Relaxed structures from a DFT study of Ga on Si's site near the interface of Si3N4 on the polar faces of GaN

They can include metastable forms and reference structures, such as a clean host or a free molecule. Learned potentials proposed many of the starting structures, and made any amorphous part.

A periodic cell (Ga76H21N146Si49, net moment 1 μB), relaxed in r2SCAN:
292
Lattice="11.4786 0 0 -0.4415 11.4701 0 -0.2932 -0.2245 23.9293" pbc="T T T"
H 7.241 10.298 0.024
N 10.16 1.235 0.45
N 0.031 6.631 0.552
N 9.182 4.407 0.692
N 1.686 0.435 0.838
N 6.993 1.968 0.796
N 3.84 2.718 0.846
N 0.762 3.569 0.843
N 6.135 4.984 0.774
N 2.167 8.858 0.83
N 10.538 9.637 0.782
N 4.303 11.095 0.787
N 3.058 5.778 0.865
N 8.303 7.356 0.931
N 5.264 8.08 0.894
N 7.417 10.405 1.012
Ga 8.736 2.501 1.258
Ga 9.231 10.973 1.317
Ga 0.403 1.68 1.363
Ga 5.693 3.173 1.413
Ga 10.949 4.875 1.426
Ga 4.752 6.264 1.418
Ga 1.785 7.031 1.368
Ga 10.133 7.842 1.351
Ga 0.841 10.185 1.384
Ga 6.531 0.277 1.45
Ga 3.371 0.904 1.457
Ga 2.583 4.088 1.469
Ga 7.847 5.563 1.469
Ga 3.917 9.34 1.492
Ga 6.998 8.616 1.56
N 0.354 1.74 3.337
N 8.794 2.504 3.272
N 10.965 4.83 3.343
N 10.104 7.845 3.311
N 9.219 10.937 3.295
N 6.533 0.197 3.401
N 3.472 0.947 3.405
N 5.654 3.258 3.372
N 2.569 4 3.409
N 7.875 5.548 3.387
N 4.815 6.314 3.385
N 1.692 7.086 3.352
N 3.91 9.362 3.41
N 0.814 10.121 3.358
N 7.002 8.611 3.463
Ga 1.68 0.448 3.987
Ga 10.089 1.235 3.992
Ga 7.012 1.994 3.965
Ga 3.901 2.732 4.029
Ga 0.802 3.507 3.999
Ga 9.209 4.264 3.988
Ga 6.101 5.027 4.024
Ga 3.025 5.804 3.983
Ga -0.054 6.6 4.016
Ga 8.35 7.334 4.02
Ga 2.121 8.86 4.018
Ga 10.528 9.646 3.973
Ga 7.455 10.426 4.007
Ga 5.23 8.08 4.057
Ga 4.344 11.156 4.053
N 7.006 1.982 5.934
N 9.212 4.268 5.937
N 3.023 5.796 5.946
N 10.523 9.643 5.93
N 1.685 0.452 5.958
N 10.089 1.219 5.952
N 3.902 2.737 5.978
N 0.807 3.506 5.953
N 6.114 5.025 5.965
N -0.07 6.576 5.96
N 8.341 7.339 5.959
N 5.229 8.087 5.989
N 2.129 8.867 5.965
N 7.452 10.41 5.956
N 4.344 11.155 5.993
Ga 6.559 0.202 6.603
Ga 3.446 0.958 6.616
Ga 0.373 1.726 6.621
Ga 8.761 2.485 6.593
Ga 5.672 3.236 6.598
Ga 2.575 4.015 6.599
Ga 10.977 4.782 6.591
Ga 7.883 5.548 6.567
Ga 4.784 6.293 6.599
Ga 1.71 7.073 6.583
Ga 10.101 7.874 6.6
Ga 7.005 8.622 6.579
Ga 3.897 9.366 6.601
Ga 0.803 10.143 6.611
Ga 9.212 10.907 6.611
N 8.755 2.487 8.544
N 10.988 4.782 8.543
N 7.877 5.558 8.504
N 4.788 6.277 8.547
N 1.716 7.064 8.521
N 10.107 7.897 8.547
N 7 8.623 8.521
N 3.9 9.348 8.536
N 6.547 0.187 8.562
N 3.446 0.957 8.568
N 0.38 1.722 8.589
N 5.664 3.227 8.55
N 2.575 4.004 8.56
N 0.81 10.133 8.576
N 9.209 10.905 8.565
Ga 9.201 4.29 9.132
Ga -0.059 6.593 9.132
Ga 8.335 7.348 9.121
Ga 5.239 8.074 9.134
Ga 10.081 1.214 9.212
Ga 6.992 1.967 9.198
Ga 3.895 2.735 9.217
Ga 0.827 3.503 9.238
Ga 6.128 5.006 9.16
Ga 3.015 5.785 9.192
Ga 2.139 8.84 9.177
Ga 7.446 10.395 9.207
Ga 4.319 11.132 9.174
Ga 1.7 0.432 9.256
Ga 10.532 9.679 9.286
N 8.347 7.37 11.037
N 10.06 1.234 11.145
N 9.194 4.333 11.054
N 6.142 4.971 11.116
N -0.063 6.625 11.055
N 5.253 8.03 11.07
N 2.162 8.789 11.115
N 4.271 11.08 11.107
N 1.701 0.408 11.218
N 6.989 1.95 11.167
N 3.89 2.736 11.18
N 0.825 3.519 11.24
N 3.013 5.777 11.15
N 7.426 10.393 11.166
N 10.534 9.74 11.304
Ga 6.469 0.145 11.739
Ga 8.775 2.553 11.714
Ga 10.953 4.858 11.653
Ga 7.874 5.619 11.716
Ga 4.806 6.242 11.703
Ga 10.093 7.902 11.724
Ga 7.003 8.589 11.696
Ga 3.929 9.266 11.725
Ga 0.347 1.688 11.844
Ga 5.664 3.2 11.773
Ga 1.678 7.035 11.778
Ga 3.46 0.928 11.862
Ga 2.601 4.026 11.901
Ga 0.924 10.066 11.907
Ga 9.104 11.018 11.987
H 3.575 1.071 13.432
H 0.264 1.527 13.389
N 6.038 -0.014 13.566
N 8.941 2.962 13.56
N 10.78 5.208 13.584
N 8.082 5.793 13.635
N 5.021 6.085 13.61
N 10.022 7.833 13.634
N 7 8.282 13.59
N 1.434 7.063 13.738
N 4.107 8.643 13.723
N 1.636 9.678 13.741
N 2.952 4.287 13.832
N 8.962 0.043 13.851
N 5.561 3.119 13.89
H -0.037 4.534 14.008
H 6.544 3.356 14.087
Si 9.134 4.576 14.09
Si 8.419 7.433 14.15
H 4.303 9.594 14.08
Si 5.528 7.598 14.197
Si -0.223 6.821 14.273
Si 4.594 4.641 14.387
Si 2.447 8.298 14.443
H 0.444 2.684 14.477
Si 5.64 1.313 14.616
Si 6.982 11.17 14.566
Si 8.851 1.645 14.653
N 0.518 3.454 15.149
Ga 0.954 10.584 15.11
N 7.261 1.366 15.294
Si 2.133 3.938 15.314
H 9.724 10.418 15.298
N 1.449 0.914 15.569
N 9.184 4.364 15.76
N 10.59 10.65 15.774
N 4.631 0.489 15.916
N 10.075 1.85 15.912
N 3.329 2.777 15.869
N 5.711 7.64 15.911
N 8.491 7.899 15.857
N 6.581 10.181 15.908
N -0.381 6.8 16.025
N 4.724 4.837 16.109
N 2.82 8.065 16.147
Si 10.575 3.473 16.178
Si -0.122 0.843 16.321
Si 2.975 1.191 16.292
H 9.047 5.167 16.358
N 1.953 5.282 16.423
Si 7.042 8.608 16.44
Si 9.814 7.604 16.915
Si 4.384 7.94 16.895
Si 5.273 10.875 16.906
Si 4.547 3.349 17
N 1.314 10.084 17.001
H 6.431 2.069 17.067
Si 3.455 5.407 17.221
Si 0.489 5.761 17.176
Si -0.307 10.211 17.38
N 4.261 9.58 17.535
N 11.063 4.214 17.62
Si 2.52 9.184 17.633
N 5.701 2.366 17.725
H 6.815 6.055 17.84
N -0.139 0.343 18.041
N 2.617 1.372 17.954
N 10.313 8.926 17.966
N 9.4 6.45 18.099
N 4.065 6.715 18.106
N 6.857 0.123 18.173
N 3.498 4.007 18.206
N 7.094 8.775 18.156
H 2.035 0.637 18.331
N 0.606 6.754 18.608
H 8.746 2.142 18.654
Si 7.928 5.999 18.799
Si 7.374 10.366 18.886
Si 2.669 2.743 18.961
N 9.634 2.212 19.146
Si 10.059 3.89 19.064
Si 5.924 1.273 19.157
N 8.354 4.434 19.339
Si 10.358 0.693 19.443
Si 10.566 6.519 19.389
N 2.138 8.836 19.373
N 8.977 10.677 19.523
Si 6.506 8.133 19.723
Si 10.106 9.299 19.668
Si 4.281 6.287 19.837
N 4.98 -0.055 19.96
N 1.287 3.031 19.974
Si 1.611 7.268 19.964
N 10.925 4.982 20.087
N 3.801 2.318 20.151
N 5.428 4.907 20.171
N 2.57 5.856 20.281
N 7.5 6.866 20.253
N 9.9 7.774 20.339
N 4.9 7.929 20.283
N 6.64 9.761 20.323
N 6.399 2.479 20.371
Si 7.118 4.043 20.442
N 2.147 0.321 20.519
Si 1.12 4.655 20.626
N -0.021 9.892 20.606
Si 1.727 10.063 20.598
Si 3.779 0.749 20.807
Si 4.899 3.376 20.771
Si 4.784 9.743 20.814
Si 1.132 1.598 21.066
H -0.377 10.709 21.12
N 10.991 0.936 21.152
Si 8.69 7.374 21.484
H 0.171 8.235 21.539
N 0.707 7.368 21.58
N 3.144 9.883 21.693
Si 7.262 10.102 21.923
N 8.364 0.292 22.155
N 7.366 4.304 22.18
N 0.772 4.832 22.333
N 8.202 8.751 22.329
N 4.524 3.645 22.428
N 9.544 6.029 22.375
N 5.535 10.155 22.413
H 7.565 0.827 22.52
N 4.084 0.946 22.482
Si 9.804 1.262 22.513
N 1.679 2.306 22.545
N 10.122 3.037 22.528
H 5.505 6.125 22.574
Si -0.165 6.24 22.663
Si 8.97 4.397 22.846
Si 5.793 4.727 22.956
Si 4.056 10.834 22.969
Si 3.432 2.412 23.054
Si 0.381 3.354 23.052
H 1.933 8.63 23.738
H 10.171 9.396 23.69
H 7.954 7.28 23.849
H 5.01 7.908 23.803

A periodic cell (Ga76H21N146Si49, charge -1), relaxed in r2SCAN:
292
Lattice="11.4786 0 0 -0.4415 11.4701 0 -0.2932 -0.2245 23.9293" pbc="T T T"
H 7.246 10.301 0.023
N 10.165 1.231 0.453
N 0.036 6.625 0.552
N 9.188 4.402 0.691
N 1.691 0.43 0.845
N 7 1.963 0.801
N 3.845 2.713 0.843
N 0.767 3.564 0.842
N 6.141 4.98 0.769
N 2.173 8.853 0.827
N 10.544 9.632 0.78
N 4.31 11.089 0.787
N 3.064 5.773 0.867
N 8.309 7.353 0.927
N 5.27 8.076 0.891
N 7.423 10.402 1.012
Ga 8.745 2.496 1.252
Ga 10.14 7.836 1.345
Ga 9.237 10.971 1.314
Ga 6.534 0.271 1.447
Ga 0.408 1.677 1.359
Ga 5.698 3.17 1.406
Ga 10.955 4.871 1.42
Ga 4.76 6.258 1.411
Ga 1.789 7.026 1.362
Ga 0.847 10.179 1.381
Ga 3.38 0.9 1.451
Ga 2.588 4.082 1.464
Ga 7.853 5.558 1.462
Ga 3.923 9.335 1.488
Ga 7.004 8.612 1.555
N 0.361 1.736 3.337
N 8.802 2.499 3.271
N 10.972 4.826 3.34
N 1.698 7.083 3.348
N 10.111 7.842 3.308
N 9.226 10.932 3.295
N 6.54 0.192 3.4
N 3.48 0.943 3.402
N 5.66 3.255 3.368
N 2.576 3.996 3.406
N 7.881 5.544 3.382
N 4.822 6.311 3.381
N 3.916 9.357 3.407
N 0.82 10.117 3.356
N 7.008 8.607 3.459
Ga 1.687 0.445 3.984
Ga 10.097 1.231 3.991
Ga 7.018 1.991 3.961
Ga 3.907 2.728 4.027
Ga 0.809 3.503 3.998
Ga 9.216 4.261 3.984
Ga 6.108 5.023 4.02
Ga 3.031 5.8 3.978
Ga -0.047 6.596 4.012
Ga 8.357 7.33 4.016
Ga 2.127 8.855 4.016
Ga 10.536 9.641 3.972
Ga 7.462 10.422 4.005
Ga 5.236 8.076 4.053
Ga 4.35 11.152 4.051
N 7.013 1.979 5.93
N 9.22 4.265 5.933
N 3.03 5.793 5.94
N 10.532 9.639 5.929
N 1.693 0.449 5.955
N 10.097 1.215 5.953
N 3.908 2.734 5.975
N 0.815 3.502 5.951
N 6.121 5.023 5.96
N -0.063 6.573 5.955
N 8.349 7.336 5.954
N 5.235 8.085 5.985
N 2.137 8.865 5.962
N 7.46 10.406 5.955
N 4.35 11.152 5.992
Ga 6.566 0.2 6.602
Ga 3.453 0.956 6.619
Ga 0.384 1.723 6.623
Ga 8.768 2.483 6.59
Ga 5.679 3.234 6.595
Ga 2.583 4.013 6.601
Ga 10.985 4.779 6.592
Ga 7.89 5.544 6.566
Ga 4.79 6.29 6.599
Ga 1.718 7.071 6.583
Ga 10.109 7.869 6.599
Ga 7.011 8.617 6.578
Ga 3.904 9.362 6.603
Ga 0.814 10.142 6.615
Ga 9.221 10.903 6.611
N 8.763 2.486 8.539
N 5.672 3.225 8.543
N 10.996 4.778 8.54
N 7.885 5.555 8.5
N 4.795 6.276 8.542
N 1.723 7.064 8.516
N 10.116 7.893 8.543
N 7.005 8.619 8.518
N 3.906 9.345 8.534
N 6.554 0.183 8.56
N 3.455 0.955 8.568
N 0.391 1.718 8.59
N 2.583 4.004 8.555
N 0.823 10.134 8.577
N 9.219 10.9 8.566
Ga 9.21 4.29 9.134
Ga -0.048 6.589 9.136
Ga 8.342 7.345 9.123
Ga 5.242 8.07 9.142
Ga 10.091 1.216 9.204
Ga 6.998 1.967 9.197
Ga 3.902 2.736 9.223
Ga 0.839 3.502 9.246
Ga 6.134 5.005 9.162
Ga 3.02 5.786 9.202
Ga 2.147 8.836 9.193
Ga 7.451 10.388 9.198
Ga 4.323 11.127 9.179
Ga 1.713 0.431 9.273
Ga 10.551 9.67 9.283
N 8.353 7.368 11.033
N 10.065 1.233 11.141
N 9.201 4.328 11.053
N 6.148 4.969 11.108
N 3.014 5.781 11.144
N -0.055 6.621 11.05
N 5.258 8.03 11.07
N 2.168 8.789 11.12
N 4.281 11.075 11.111
N 1.721 0.414 11.236
N 6.997 1.948 11.16
N 3.9 2.739 11.172
N 0.832 3.515 11.237
N 7.437 10.386 11.163
N 10.558 9.731 11.298
Ga 6.476 0.142 11.727
Ga 8.777 2.555 11.713
Ga 10.965 4.857 11.66
Ga 7.876 5.616 11.72
Ga 4.804 6.237 11.712
Ga 10.102 7.89 11.734
Ga 7.005 8.576 11.708
Ga 5.668 3.202 11.785
Ga 1.681 7.035 11.812
Ga 3.929 9.26 11.753
Ga 3.485 0.939 11.869
Ga 0.362 1.692 11.854
Ga 2.609 4.035 11.935
Ga 9.136 10.99 11.894
Ga 0.96 10.069 11.964
H 3.741 1.112 13.443
H 0.235 1.502 13.388
N 6.098 -0.014 13.555
N 8.929 2.953 13.562
N 10.787 5.201 13.578
N 8.085 5.782 13.63
N 5.034 6.074 13.604
N 10.013 7.822 13.631
N 6.999 8.273 13.595
N 1.416 7.092 13.737
N 4.106 8.638 13.723
N 1.705 9.779 13.748
N 2.957 4.258 13.806
N 9.026 -0.007 13.947
N 5.575 3.114 13.866
H -0.026 4.532 14.014
H 6.55 3.353 14.089
Si 9.148 4.578 14.085
H 4.295 9.581 14.099
Si 8.418 7.423 14.156
Si 5.519 7.583 14.199
Si -0.205 6.829 14.268
Si 4.563 4.627 14.364
Si 2.406 8.335 14.432
H 0.45 2.659 14.498
H 9.317 10.976 14.549
Si 5.578 1.307 14.594
Si 6.959 11.17 14.627
Si 8.825 1.717 14.732
N 0.529 3.455 15.134
Ga 0.876 10.6 15.101
N 7.241 1.365 15.291
Si 2.171 3.893 15.276
N 1.429 0.947 15.56
N 9.202 4.358 15.753
N 10.523 10.659 15.759
N 4.63 0.447 15.913
N 10.07 1.866 15.933
N 3.366 2.725 15.863
N 5.698 7.635 15.913
N 8.477 7.856 15.863
N 6.58 10.163 15.93
N -0.376 6.791 16.02
N 4.72 4.812 16.095
N 2.804 8.072 16.142
Si 10.606 3.477 16.178
Si -0.146 0.797 16.309
Si 2.946 1.171 16.302
H 9.05 5.158 16.352
N 1.964 5.251 16.406
Si 7.041 8.581 16.447
Si 9.822 7.605 16.908
Si 4.362 7.929 16.89
Si 5.255 10.852 16.919
Si 4.536 3.318 16.989
N 1.305 10.096 17.008
H 6.42 2.04 17.067
Si 3.459 5.379 17.207
Si 0.512 5.754 17.16
Si -0.346 10.215 17.307
N 11.074 4.211 17.624
Si 2.503 9.186 17.619
N 4.259 9.561 17.554
N 5.702 2.346 17.73
H 6.818 6.049 17.844
N 2.615 1.341 17.973
N 10.331 8.912 17.964
N -0.15 0.336 18.052
N 9.408 6.442 18.093
N 4.061 6.694 18.098
N 6.861 0.105 18.178
N 3.506 3.993 18.213
N 7.099 8.757 18.16
H 2.015 0.618 18.343
N 0.621 6.737 18.603
H 8.74 2.143 18.69
Si 7.939 5.995 18.796
Si 7.384 10.349 18.886
Si 2.671 2.727 18.953
Si 10.067 3.882 19.063
Si 5.932 1.26 19.153
N 9.633 2.208 19.172
N 8.358 4.428 19.338
Si 10.362 0.68 19.435
Si 10.576 6.513 19.376
N 2.141 8.826 19.379
N 8.98 10.66 19.535
Si 6.507 8.118 19.721
Si 10.128 9.292 19.651
Si 4.278 6.273 19.822
N 4.986 -0.063 19.968
N 1.287 3.02 19.976
Si 1.62 7.259 19.959
N 10.929 4.978 20.089
N 3.791 2.313 20.166
N 5.435 4.9 20.177
N 2.574 5.846 20.289
N 7.507 6.857 20.255
N 9.912 7.765 20.334
N 4.903 7.912 20.282
N 6.641 9.746 20.324
N 6.4 2.471 20.372
Si 7.118 4.037 20.434
N 2.151 0.307 20.538
Si 1.125 4.647 20.619
N -0.016 9.876 20.625
Si 1.728 10.05 20.597
Si 3.781 0.742 20.807
Si 4.9 3.367 20.764
Si 4.787 9.73 20.811
Si 1.134 1.587 21.064
H -0.375 10.692 21.135
N 10.993 0.925 21.162
Si 8.702 7.369 21.475
H 0.18 8.228 21.539
N 0.715 7.36 21.585
N 3.152 9.868 21.698
Si 7.269 10.088 21.918
N 8.369 0.28 22.162
N 7.372 4.296 22.178
N 0.778 4.824 22.332
N 8.209 8.738 22.334
N 4.53 3.637 22.428
N 9.55 6.022 22.376
N 5.543 10.142 22.416
H 7.569 0.815 22.52
N 4.091 0.936 22.487
Si 9.811 1.254 22.503
N 1.683 2.297 22.548
N 10.126 3.03 22.533
H 5.511 6.122 22.574
Si -0.159 6.232 22.653
Si 8.976 4.392 22.84
Si 5.799 4.721 22.945
Si 3.437 2.404 23.047
Si 0.387 3.346 23.048
Si 4.062 10.823 22.963
H 1.938 8.625 23.734
H 10.175 9.391 23.688
H 7.962 7.283 23.845
H 5.016 7.907 23.8

A periodic cell (Ga76H21N146Si49, charge -1), relaxed in r2SCAN:
292
Lattice="11.4786 0 0 -0.4415 11.4701 0 -0.2932 -0.2245 23.9293" pbc="T T T"
H 7.234 10.325 0.028
N 10.151 1.25 0.485
N 0.027 6.636 0.549
N 9.177 4.423 0.692
N 6.993 1.977 0.814
N 3.842 2.726 0.846
N 6.126 4.99 0.761
N 2.162 8.865 0.832
N 10.532 9.647 0.786
N 4.302 11.103 0.791
N 1.68 0.443 0.862
N 0.759 3.575 0.851
N 3.051 5.782 0.876
N 8.298 7.366 0.92
N 5.258 8.087 0.892
N 7.413 10.415 1.018
Ga 8.737 2.515 1.261
Ga 10.129 7.847 1.338
Ga 9.226 10.982 1.324
Ga 0.399 1.692 1.372
Ga 5.689 3.183 1.408
Ga 10.945 4.884 1.42
Ga 4.749 6.268 1.408
Ga 1.776 7.036 1.362
Ga 0.835 10.189 1.385
Ga 6.525 0.283 1.452
Ga 3.373 0.912 1.453
Ga 2.578 4.088 1.466
Ga 7.838 5.572 1.456
Ga 3.912 9.348 1.488
Ga 6.994 8.624 1.55
N 8.79 2.507 3.283
N 10.96 4.831 3.346
N 10.099 7.847 3.308
N 9.214 10.938 3.307
N 6.528 0.198 3.407
N 3.468 0.949 3.41
N 0.349 1.742 3.352
N 5.648 3.261 3.374
N 2.563 4 3.413
N 7.868 5.551 3.381
N 4.81 6.316 3.382
N 1.686 7.088 3.354
N 3.903 9.363 3.411
N 0.808 10.122 3.365
N 6.997 8.613 3.458
Ga 1.676 0.449 3.989
Ga 10.084 1.237 3.999
Ga 7.006 1.997 3.963
Ga 3.895 2.733 4.031
Ga 0.796 3.51 4.003
Ga 9.204 4.269 3.986
Ga 6.096 5.029 4.02
Ga 3.02 5.804 3.978
Ga -0.061 6.601 4.014
Ga 8.345 7.336 4.014
Ga 2.115 8.86 4.019
Ga 10.523 9.644 3.976
Ga 7.449 10.426 4.007
Ga 5.225 8.081 4.052
Ga 4.338 11.157 4.054
N 6.999 1.978 5.936
N 9.206 4.266 5.94
N 3.017 5.791 5.944
N 10.519 9.638 5.937
N 1.678 0.448 5.968
N 10.084 1.215 5.967
N 3.894 2.733 5.984
N 0.801 3.5 5.963
N 6.108 5.022 5.961
N -0.077 6.572 5.962
N 8.336 7.336 5.955
N 5.222 8.084 5.986
N 2.122 8.864 5.969
N 7.445 10.405 5.959
N 4.335 11.151 5.996
Ga 6.551 0.197 6.604
Ga 3.44 0.953 6.624
Ga 0.369 1.72 6.631
Ga 8.752 2.483 6.594
Ga 5.666 3.235 6.598
Ga 2.57 4.012 6.605
Ga 10.971 4.779 6.595
Ga 7.875 5.546 6.566
Ga 4.778 6.289 6.599
Ga 1.705 7.068 6.584
Ga 10.094 7.869 6.605
Ga 6.998 8.615 6.58
Ga 3.892 9.36 6.605
Ga 0.798 10.138 6.62
Ga 9.204 10.899 6.615
N 8.744 2.48 8.549
N 5.656 3.221 8.547
N 10.983 4.769 8.55
N 7.871 5.551 8.5
N 4.784 6.266 8.543
N 1.709 7.053 8.518
N 6.993 8.61 8.52
N 3.893 9.337 8.536
N 6.536 0.175 8.56
N 3.438 0.945 8.58
N 0.374 1.708 8.62
N 2.565 3.994 8.568
N 10.102 7.889 8.552
N 0.805 10.126 8.591
N 9.199 10.892 8.572
Ga 9.191 4.288 9.136
Ga -0.062 6.585 9.139
Ga 8.328 7.337 9.131
Ga 5.231 8.062 9.143
Ga 10.057 1.202 9.202
Ga 6.973 1.955 9.2
Ga 3.891 2.728 9.229
Ga 0.823 3.501 9.244
Ga 6.124 4.998 9.17
Ga 3.012 5.779 9.201
Ga 2.136 8.823 9.191
Ga 7.43 10.38 9.21
Ga 4.312 11.115 9.188
Ga 1.705 0.413 9.272
Ga 10.528 9.668 9.304
N 8.343 7.353 11.042
N 9.186 4.327 11.051
N 6.144 4.956 11.116
N 3.008 5.759 11.141
N -0.068 6.602 11.054
N 5.245 8.015 11.069
N 2.153 8.767 11.114
N 4.255 11.06 11.116
N 10.033 1.218 11.159
N 6.972 1.93 11.158
N 3.886 2.722 11.175
N 7.407 10.374 11.161
N 1.698 0.393 11.282
N 0.813 3.487 11.299
N 10.53 9.733 11.315
Ga 0.326 1.651 11.694
Ga 8.736 2.557 11.707
Ga 10.932 4.852 11.679
Ga 4.801 6.226 11.717
Ga 10.09 7.886 11.732
Ga 6.992 8.568 11.707
Ga 6.455 0.126 11.759
Ga 5.657 3.189 11.796
Ga 7.866 5.61 11.75
Ga 1.673 7.008 11.802
Ga 3.915 9.243 11.76
Ga 3.485 0.926 11.897
Ga 2.622 4.022 11.948
Ga 0.929 10.019 11.977
Ga 9.072 10.983 12.001
H 3.677 1.11 13.452
N 8.89 2.972 13.534
N 6.016 -0.038 13.576
H -0.092 1.097 13.553
N 10.774 5.193 13.598
N 5.059 6.057 13.604
N 10.037 7.828 13.631
N 7.016 8.268 13.593
N 8.104 5.791 13.667
N 1.433 7.006 13.729
N 4.135 8.586 13.719
N 1.745 9.658 13.707
N 8.916 0.05 13.818
N 2.976 4.255 13.805
N 5.577 3.106 13.866
H -0.014 4.566 14.031
H 6.557 3.329 14.079
Si 9.139 4.56 14.123
H 4.298 9.535 14.095
Si 8.44 7.438 14.167
Si 5.552 7.562 14.207
H 0.447 2.873 14.278
Si -0.196 6.817 14.27
Si 4.585 4.615 14.371
Si 2.449 8.231 14.408
Si 5.584 1.296 14.625
Si 8.783 1.659 14.628
Si 6.957 11.16 14.579
Si -0.034 0.852 15.146
N 0.574 3.414 15.127
Ga 1.216 10.448 15.2
N 1.637 0.856 15.288
N 7.229 1.36 15.291
Si 2.211 3.892 15.281
H 9.881 10.205 15.29
N 10.711 10.677 15.629
N 10.14 1.778 15.735
N 9.228 4.283 15.782
N 4.632 0.445 15.946
N 3.408 2.737 15.859
N 5.72 7.634 15.92
N 8.518 7.933 15.856
N 6.581 10.174 15.919
N -0.364 6.795 16.011
N 4.728 4.83 16.099
N 2.809 8.085 16.137
Si 10.626 3.364 16.18
Si 2.978 1.183 16.298
H 9.127 5.086 16.392
N 1.967 5.243 16.398
Si 7.054 8.607 16.451
Si 9.873 7.674 16.908
Si 4.372 7.936 16.889
Si 5.275 10.857 16.929
Si 4.551 3.341 17.004
N 1.381 10.207 17.047
H 6.439 2.06 17.079
Si 0.505 5.734 17.15
Si 3.459 5.391 17.209
Si -0.279 10.482 17.37
N 11.095 4.16 17.608
N 4.276 9.556 17.563
N 5.706 2.358 17.732
Si 2.526 9.215 17.663
H 6.846 6.065 17.826
N 2.469 1.405 17.91
N 10.38 9.057 17.87
N 9.436 6.484 18.065
N 4.056 6.708 18.096
N 6.848 0.109 18.189
H 1.626 0.855 18.188
N 3.512 4.014 18.22
N 7.105 8.772 18.163
N 0.026 0.295 18.391
N 0.632 6.754 18.574
Si 7.969 6.023 18.776
Si 2.655 2.735 18.934
Si 7.379 10.364 18.904
Si 10.081 3.87 19.052
Si 5.913 1.274 19.158
N 9.643 2.209 19.209
H 8.634 2.191 19.293
N 8.378 4.457 19.336
Si 10.593 6.534 19.361
N 2.124 8.845 19.389
Si 10.369 0.673 19.525
Si 10.18 9.364 19.607
N 8.95 10.671 19.576
Si 6.507 8.125 19.719
Si 4.277 6.281 19.82
N 4.985 -0.07 19.976
N 1.312 3.025 20.01
Si 1.617 7.265 19.953
N 3.843 2.289 20.087
N 10.947 4.993 20.061
N 5.438 4.911 20.171
N 7.523 6.872 20.24
N 2.576 5.855 20.284
N 9.922 7.814 20.27
N 4.903 7.912 20.284
N 6.625 9.748 20.333
N 6.43 2.493 20.364
Si 7.116 4.086 20.425
N 2.156 0.317 20.569
Si 1.131 4.653 20.623
Si 1.719 10.067 20.631
Si 4.91 3.366 20.744
N -0.007 9.842 20.737
Si 3.782 0.747 20.802
Si 4.791 9.732 20.824
Si 1.127 1.579 21.088
H -0.367 10.665 21.234
N 10.992 0.912 21.257
Si 8.73 7.408 21.44
H 0.192 8.245 21.524
N 0.707 7.355 21.567
N 3.157 9.867 21.715
Si 7.278 10.101 21.918
N 8.363 0.297 22.188
N 7.365 4.329 22.175
N 0.774 4.832 22.334
N 8.223 8.753 22.328
N 4.52 3.641 22.406
N 9.557 6.046 22.353
N 5.55 10.15 22.431
H 7.558 0.822 22.547
N 4.102 0.953 22.483
Si 9.808 1.266 22.545
N 1.685 2.306 22.567
N 10.117 3.05 22.551
H 5.479 6.133 22.571
Si -0.159 6.243 22.641
Si 8.971 4.419 22.835
Si 5.785 4.734 22.934
Si 3.433 2.412 23.049
Si 4.066 10.835 22.964
Si 0.383 3.357 23.052
H 1.927 8.641 23.739
H 10.165 9.409 23.693
H 7.955 7.297 23.836
H 5.004 7.92 23.802
